Simulation summary

Crystal, Case, Theory, Remark, "ω_harm of the guest (highest mode, fixed host) [1/cm]", 2nd highest harmonic frequency of the guest (host atoms fixed) [1/cm], 3rd highest harmonic frequency of the guest (host atoms fixed) [1/cm]
Al3O3N (amorphous), "one Ne atom, static structure, most stable location in one simulation box, center-to-nearest-atom distance in undisturbed glass: 2.22 Å, shortest contact: Ne···O 2.39 Å", r²SCAN+rVV10, a learned potential made the glass, 310, 210, 90